Relaxed structures from a DFT study of the etch step (*GeH)(*Si)2Si(OH) + HCl(g) → (*GeH)(*Si)2SiCl + H2O(g) (HCl replacing OH) on Si0.5Ge0.5(100), with OH on each dimer's Si and H on its Ge, on alternate sides of the row

They can include metastable forms, forms that only their symmetry keeps from distorting, and reference structures, such as a clean host or a free molecule. Many lattices were held, and may come from another functional. Learned potentials proposed many of the starting structures, and made any amorphous part.

A slab (1 Cl, 28 Ge, 25 H, 4 O and 28 Si atoms), relaxed in r2SCAN+rVV10 with the first 32 atoms held:
86
Lattice="11.0667 0 0 0 11.0667 0 0 0 27.5" pbc="T T F"
H 3.598 0.842 6.015
H 9.121 0.841 6.005
H 4.704 1.916 6.021
H 10.257 1.954 6.036
H 0.807 3.582 6.037
H 6.372 3.599 6.017
H 1.93 4.685 6.029
H 7.483 4.721 6.046
H 9.133 6.326 6.044
H 3.584 6.371 6
H 4.724 7.489 6.036
H 10.237 7.505 6.044
H 0.831 9.102 6.049
H 6.342 9.119 6.042
H 1.928 10.234 6.017
H 7.467 10.225 6.018
Ge 2.767 0 6.959
Ge 8.3 0 6.959
Si 0 2.767 6.959
Ge 5.533 2.767 6.959
Ge 2.767 5.533 6.959
Si 8.3 5.533 6.959
Si 0 8.3 6.959
Si 5.533 8.3 6.959
Si 1.383 1.383 8.343
Ge 6.917 1.383 8.343
Si 4.15 4.15 8.343
Ge 9.683 4.15 8.343
Si 1.383 6.917 8.343
Si 6.917 6.917 8.343
Ge 4.15 9.683 8.343
Ge 9.683 9.683 8.343
Si 2.719 2.809 9.675
Si 0.055 5.509 9.704
Ge 5.538 5.529 9.724
Ge 2.755 8.279 9.746
Si 8.255 8.303 9.686
Si 5.54 11.055 9.721
Ge 0.003 0.044 9.765
Ge 8.336 2.74 9.793
Ge 4.104 1.39 11.004
Ge 9.659 6.893 10.983
Si 1.36 4.117 11.139
Si 6.937 4.161 11.073
Si 1.404 9.706 11.069
Si 9.732 1.406 11.235
Ge 4.162 6.911 11.222
Ge 6.907 9.675 11.165
Ge 5.529 2.781 12.387
Si 8.286 5.536 12.373
Ge 11.05 8.319 12.36
Si 2.753 11.064 12.395
Ge 8.342 0.012 12.629
Si 0.042 2.762 12.609
Ge 2.73 5.473 12.613
Si 5.541 8.306 12.627
Si 6.977 6.844 13.829
Si 4.101 9.766 13.833
Si 1.459 1.309 13.887
Ge 6.838 1.438 13.947
Ge 9.634 4.224 13.888
Ge 1.29 6.966 13.918
Si 9.764 9.613 13.898
Ge 4.209 4.073 13.98
Si 0.524 10.541 15.046
Si 5.026 0.418 15.128
Si 6.035 5.108 15.129
Si 10.514 6.064 15.138
Ge 8.782 7.797 15.109
Ge 2.293 8.844 15.111
Ge 3.29 2.153 15.194
Ge 7.756 3.345 15.179
O 0.111 2.895 16.197
H 8.139 2.994 16.638
O 5.563 5.584 16.648
H 8.362 8.166 16.554
H 2.65 8.521 16.58
O 5.412 10.889 16.63
H 2.915 2.482 16.653
H 0.064 3.727 16.694
O 10.865 5.595 16.708
H 0.008 2.177 16.834
H 6.102 6.26 17.072
Cl 0.005 10.9 17.062
H 5.884 0.417 17.22
H 0.28 6.234 17.244

A slab (1 Cl, 28 Ge, 25 H, 4 O and 28 Si atoms), relaxed in r2SCAN+rVV10 with the first 32 atoms held:
86
Lattice="11.0667 0 0 0 11.0667 0 0 0 27.5" pbc="T T F"
H 3.598 0.842 6.015
H 9.121 0.841 6.005
H 4.704 1.916 6.021
H 10.257 1.954 6.036
H 0.807 3.582 6.037
H 6.372 3.599 6.017
H 1.93 4.685 6.029
H 7.483 4.721 6.046
H 9.133 6.326 6.044
H 3.584 6.371 6
H 4.724 7.489 6.036
H 10.237 7.505 6.044
H 0.831 9.102 6.049
H 6.342 9.119 6.042
H 1.928 10.234 6.017
H 7.467 10.225 6.018
Ge 2.767 0 6.959
Ge 8.3 0 6.959
Si 0 2.767 6.959
Ge 5.533 2.767 6.959
Ge 2.767 5.533 6.959
Si 8.3 5.533 6.959
Si 0 8.3 6.959
Si 5.533 8.3 6.959
Si 1.383 1.383 8.343
Ge 6.917 1.383 8.343
Si 4.15 4.15 8.343
Ge 9.683 4.15 8.343
Si 1.383 6.917 8.343
Si 6.917 6.917 8.343
Ge 4.15 9.683 8.343
Ge 9.683 9.683 8.343
Si 2.722 2.81 9.674
Si 0.052 5.516 9.704
Ge 5.538 5.528 9.724
Ge 2.756 8.276 9.747
Si 8.253 8.304 9.69
Si 5.546 11.051 9.718
Ge 0.002 0.041 9.764
Ge 8.333 2.738 9.792
Ge 4.116 1.391 10.994
Ge 9.661 6.901 10.993
Si 1.367 4.131 11.132
Si 6.935 4.158 11.073
Si 1.399 9.698 11.069
Si 9.72 1.395 11.231
Ge 4.167 6.913 11.226
Ge 6.9 9.67 11.173
Ge 5.533 2.776 12.392
Si 8.28 5.538 12.368
Ge 11.05 8.323 12.383
Si 2.776 11.049 12.367
Si 0.038 2.766 12.569
Ge 2.732 5.488 12.621
Si 5.536 8.305 12.647
Ge 8.335 11.065 12.64
Si 1.457 1.297 13.809
Si 6.982 6.837 13.844
Ge 9.636 4.222 13.86
Ge 1.294 6.978 13.944
Si 9.752 9.605 13.927
Si 4.092 9.772 13.851
Ge 6.837 1.434 13.96
Ge 4.212 4.078 13.979
Si 0.49 10.603 15.042
Si 6.048 5.094 15.141
Ge 8.8 7.758 15.133
Ge 2.261 8.888 15.131
Si 5.014 0.433 15.153
Ge 3.259 2.153 15.163
Ge 7.775 3.333 15.183
Si 10.537 6.018 15.151
O 0.001 0.014 16.59
H 2.803 2.481 16.607
H 8.192 2.994 16.632
H 8.367 8.114 16.576
H 2.631 8.57 16.6
O 10.875 5.468 16.678
O 5.563 5.552 16.659
O 5.365 11.03 16.693
H 6.295 11.065 16.962
H 0.594 0.611 17.063
H 6.164 6.109 17.164
H 0.312 6.051 17.253
H 9.542 11.049 17.275
Cl 8.407 11.027 17.961

A slab (1 Cl, 28 Ge, 25 H, 4 O and 28 Si atoms), relaxed in r2SCAN+rVV10 with the first 32 atoms held:
86
Lattice="11.0667 0 0 0 11.0667 0 0 0 27.5" pbc="T T F"
H 3.598 0.842 6.015
H 9.121 0.841 6.005
H 4.704 1.916 6.021
H 10.257 1.954 6.036
H 0.807 3.582 6.037
H 6.372 3.599 6.017
H 1.93 4.685 6.029
H 7.483 4.721 6.046
H 9.133 6.326 6.044
H 3.584 6.371 6
H 4.724 7.489 6.036
H 10.237 7.505 6.044
H 0.831 9.102 6.049
H 6.342 9.119 6.042
H 1.928 10.234 6.017
H 7.467 10.225 6.018
Ge 2.767 0 6.959
Ge 8.3 0 6.959
Si 0 2.767 6.959
Ge 5.533 2.767 6.959
Ge 2.767 5.533 6.959
Si 8.3 5.533 6.959
Si 0 8.3 6.959
Si 5.533 8.3 6.959
Si 1.383 1.383 8.343
Ge 6.917 1.383 8.343
Si 4.15 4.15 8.343
Ge 9.683 4.15 8.343
Si 1.383 6.917 8.343
Si 6.917 6.917 8.343
Ge 4.15 9.683 8.343
Ge 9.683 9.683 8.343
Si 2.72 2.811 9.672
Si 0.052 5.515 9.705
Ge 5.538 5.529 9.726
Ge 2.754 8.277 9.745
Si 8.255 8.303 9.688
Si 5.545 11.052 9.718
Ge 0.001 0.044 9.765
Ge 8.333 2.739 9.791
Ge 4.111 1.392 10.992
Ge 9.661 6.9 10.993
Si 1.364 4.127 11.134
Si 6.937 4.158 11.074
Si 1.397 9.698 11.068
Si 9.72 1.4 11.233
Ge 4.161 6.913 11.223
Ge 6.906 9.671 11.167
Ge 5.528 2.778 12.388
Si 8.286 5.533 12.373
Ge 11.051 8.32 12.381
Si 2.77 11.052 12.368
Ge 8.339 0.001 12.637
Si 0.036 2.768 12.582
Ge 2.722 5.488 12.619
Si 5.54 8.303 12.631
Si 1.453 1.293 13.824
Si 6.979 6.839 13.832
Si 4.093 9.761 13.832
Ge 6.833 1.433 13.95
Ge 9.644 4.232 13.883
Ge 1.284 6.971 13.945
Si 9.759 9.61 13.923
Ge 4.207 4.082 13.975
Si 0.512 10.576 15.049
Si 5.009 0.418 15.126
Si 6.041 5.101 15.135
Ge 8.779 7.78 15.122
Ge 2.282 8.864 15.117
Ge 3.264 2.156 15.159
Ge 7.764 3.335 15.174
Si 10.52 6.046 15.178
H 2.822 2.474 16.611
H 8.161 2.984 16.629
H 8.316 8.152 16.551
H 2.675 8.554 16.577
O 5.371 10.907 16.638
O 0.065 10.978 16.634
O 5.571 5.553 16.658
O 10.851 5.56 16.721
H 0.604 0.587 17.062
H 6.125 6.196 17.113
H 5.866 0.423 17.222
H 11.035 6.284 17.336
H 11.004 9.617 17.636
Cl 10.96 8.542 18.41

A slab (1 Cl, 28 Ge, 23 H, 3 O and 28 Si atoms), relaxed in r2SCAN+rVV10 with the first 32 atoms held:
83
Lattice="11.0667 0 0 0 11.0667 0 0 0 27.5" pbc="T T F"
H 3.598 0.842 6.015
H 9.121 0.841 6.006
H 4.704 1.916 6.021
H 10.257 1.954 6.036
H 0.807 3.582 6.037
H 6.372 3.599 6.017
H 1.93 4.685 6.029
H 7.483 4.721 6.046
H 9.133 6.326 6.044
H 3.584 6.371 6
H 4.724 7.488 6.036
H 10.237 7.505 6.044
H 0.831 9.102 6.049
H 6.342 9.119 6.042
H 1.928 10.234 6.017
H 7.467 10.225 6.018
Ge 2.767 0 6.959
Ge 8.3 0 6.959
Si 0 2.767 6.959
Ge 5.533 2.767 6.959
Ge 2.767 5.533 6.959
Si 8.3 5.533 6.959
Si 0 8.3 6.959
Si 5.533 8.3 6.959
Si 1.383 1.383 8.343
Ge 6.917 1.383 8.343
Si 4.15 4.15 8.343
Ge 9.683 4.15 8.343
Si 1.383 6.917 8.343
Si 6.917 6.917 8.343
Ge 4.15 9.683 8.343
Ge 9.683 9.683 8.343
Si 2.721 2.809 9.675
Si 0.052 5.514 9.705
Ge 5.537 5.53 9.726
Ge 2.755 8.278 9.746
Si 8.253 8.304 9.691
Si 5.546 11.051 9.718
Ge 0.001 0.043 9.765
Ge 8.333 2.74 9.792
Ge 4.116 1.391 10.996
Ge 9.66 6.898 10.992
Si 1.365 4.128 11.136
Si 6.936 4.16 11.075
Si 1.4 9.701 11.069
Si 9.719 1.399 11.233
Ge 4.164 6.916 11.226
Ge 6.902 9.671 11.173
Ge 5.533 2.778 12.392
Si 8.28 5.539 12.375
Ge 11.05 8.321 12.376
Si 2.769 11.056 12.372
Ge 8.334 0.003 12.64
Si 0.036 2.766 12.581
Ge 2.73 5.489 12.62
Si 5.536 8.306 12.646
Si 1.458 1.302 13.827
Si 6.982 6.843 13.849
Si 4.085 9.768 13.849
Ge 9.635 4.226 13.874
Ge 1.288 6.976 13.941
Si 9.76 9.611 13.915
Ge 6.829 1.432 13.962
Ge 4.211 4.082 13.976
Si 0.502 10.592 15.047
Si 4.995 0.432 15.142
Si 6.044 5.097 15.141
Ge 8.799 7.779 15.129
Ge 2.263 8.875 15.134
Ge 3.255 2.172 15.171
Ge 7.769 3.332 15.184
Si 10.531 6.03 15.161
H 2.812 2.511 16.611
H 8.178 2.986 16.636
H 8.364 8.151 16.569
H 2.632 8.56 16.601
O 5.563 5.547 16.663
O 10.868 5.493 16.69
O 5.358 10.916 16.652
Cl 11.056 0.112 16.982
H 6.152 6.132 17.15
H 5.766 0.462 17.27
H 0.305 6.08 17.263

A slab (1 Cl, 28 Ge, 23 H, 3 O and 28 Si atoms), relaxed in r2SCAN+rVV10 with the first 32 atoms held:
83
Lattice="11.0667 0 0 0 11.0667 0 0 0 27.5" pbc="T T F"
H 3.598 0.842 6.015
H 9.121 0.841 6.005
H 4.704 1.916 6.021
H 10.257 1.954 6.036
H 0.807 3.582 6.037
H 6.372 3.599 6.017
H 1.93 4.685 6.029
H 7.483 4.721 6.046
H 9.133 6.326 6.044
H 3.584 6.371 6
H 4.724 7.489 6.036
H 10.237 7.505 6.044
H 0.831 9.102 6.049
H 6.342 9.119 6.042
H 1.928 10.234 6.017
H 7.467 10.225 6.018
Ge 2.767 0 6.959
Ge 8.3 0 6.959
Si 0 2.767 6.959
Ge 5.533 2.767 6.959
Ge 2.767 5.533 6.959
Si 8.3 5.533 6.959
Si 0 8.3 6.959
Si 5.533 8.3 6.959
Si 1.383 1.383 8.343
Ge 6.917 1.383 8.343
Si 4.15 4.15 8.343
Ge 9.683 4.15 8.343
Si 1.383 6.917 8.343
Si 6.917 6.917 8.343
Ge 4.15 9.683 8.343
Ge 9.683 9.683 8.343
Si 2.721 2.81 9.674
Si 0.053 5.513 9.704
Ge 5.538 5.53 9.726
Ge 2.756 8.277 9.745
Si 8.254 8.303 9.689
Si 5.547 11.05 9.718
Ge 0.001 0.043 9.765
Ge 8.334 2.739 9.791
Ge 4.116 1.391 10.993
Ge 9.662 6.897 10.99
Si 1.366 4.128 11.135
Si 6.938 4.16 11.073
Si 1.401 9.7 11.067
Si 9.72 1.399 11.232
Ge 4.165 6.916 11.225
Ge 6.904 9.67 11.171
Ge 5.532 2.779 12.387
Si 8.283 5.538 12.372
Ge 11.051 8.32 12.374
Si 2.771 11.056 12.37
Ge 8.335 0.003 12.637
Si 0.037 2.765 12.579
Ge 2.731 5.489 12.618
Si 5.539 8.306 12.644
Si 1.462 1.302 13.825
Si 6.986 6.844 13.845
Si 4.088 9.769 13.845
Ge 9.637 4.224 13.871
Ge 1.29 6.975 13.938
Si 9.762 9.611 13.911
Ge 6.829 1.434 13.955
Ge 4.213 4.081 13.973
Si 0.505 10.59 15.042
Si 5 0.432 15.138
Si 6.046 5.1 15.136
Ge 8.803 7.779 15.126
Ge 2.266 8.874 15.13
Ge 3.258 2.171 15.17
Ge 7.768 3.333 15.177
Si 10.533 6.029 15.158
H 2.811 2.516 16.607
H 8.179 2.981 16.627
H 8.365 8.153 16.565
H 2.637 8.557 16.596
O 5.369 10.915 16.646
O 10.871 5.489 16.687
O 5.571 5.555 16.659
Cl 11.052 0.101 16.977
H 6.126 6.196 17.112
H 5.81 0.452 17.252
H 0.293 6.082 17.266
